formula & symmetry & case & theory & fraction of the mode's kinetic energy localized on the defect's C atom & higher of the kinetic energy distribution (KED) fractions for the 2 silicon atoms 1.81 Å from the defect's carbon & fraction of the mode's kinetic energy on a Si atom 1.81 Å from the defect's C atom (smaller fraction of 2 such atoms) & squared amplitude of the normalized mass-weighted eigenvector on a Si atom 1.84 Å from the defect C & vibration angle of the defect's C atom from a ⟨110⟩ direction [degrees] \\
\hline
diamond cubic Si & Fd-3m & Pt on Si's site next to interstitial C, charge +1, Cs symmetry, local vibrational mode: the highest of 2 & r2SCAN & 0.84 & 0.08 & 0.05 & 0.03 & 13 \\